First-principles data

cubic Hf3N4 (I-43d)
functional: DFT-PBE
calculated least direct gap: 1.03 eV
experiment: band gap = 1.8 eV (cubic Th3P4 type, nearly direct; spectroscopy combined with theory, soft X-ray spectroscopy)

Na2CrReO6 (C2/m, No. 12)
functional: r2SCAN+U
calculated least direct gap: 1.15 eV

RbHgScF6 (Pmmm, No. 47)
functional: DFT-HSE06
calculated least direct gap: 5.19 eV

Mg2ZrI6 (P2_1/m, No. 11)
functional: DFT-HSE06
calculated least direct gap: 0.66 eV